Simulation summary

Q: What does r²SCAN give for Sc₃Pd₂Ag (space group P4/mmm) (remark: metallic, and in good metals electrons carry most of the heat)?
A: The bulk/shear modulus ratio is 2.94, the longitudinal sound velocity is 4.81 km s⁻¹, the shear wave velocity is 2.33 km s⁻¹, the mean sound velocity v_m is 2.62 km s⁻¹, the Debye temperature T_D is 295 K and the minimal lattice thermal conductivity (k_min) is 0.75 W m-1 K-1.